Within transition-state theory on ωB97M-V//r²SCAN+rVV10, the reaction [C7H5O2]* + MoO2Cl2 → Cl* + [C7H5O2]MoO2Cl at a full inhibitor layer of benzoic acid (bound by PhCOOH + OH* → C7H5O2* + H2O; 3.4 per nm²) on amorphous SiO$_2$ with 4.1 OH/nm² (A = 1.45 nm², P = 10 Pa) (remark: not checked against measurements; a higher saddle may lie on the way; from a constrained structure, not a true saddle; one patch of a glass that a learned potential made; the slab has a lower form; with estimated vibrations) is found to have a Arrhenius activation energy of the reaction from the adsorbed state (400 °C) of 1.42 eV.